* bare Mo(110) vs. amorphous Si3N4, NH2 and NH densities 4.3 and 4.3 nm⁻², initial uptake of MoCl5 after the inhibitor 3-hexyne (100 Pa; a full layer wherever it stays), p_precursor = 10 Pa: transition-state theory on r2SCAN+rVV10 (no better than guessing on published processes) (remark: this method missed its lab check on sticking probabilities; first steps on ideal surfaces, not a film's selectivity; one patch of a glass that a learned potential made; the limits are for a further step that takes 1 s or no time; the slab has a lower form; this approach missed its lab check on selectivity; uptake on Mo(110) is rough; uptake on Si3N4 may be too high) lower limit of log10 of the uptake rate on Mo(110) over that on Si3N4 (400 °C) -2.3, lower limit of log10 of the uptake rate on Mo(110) over that on Si3N4 (550 °C) -4.7, upper limit of log10 of the uptake rate on Mo(110) over that on Si3N4 (400 °C) 0.1, upper limit of log10 of the uptake rate on Mo(110) over that on Si3N4 (550 °C) 0.5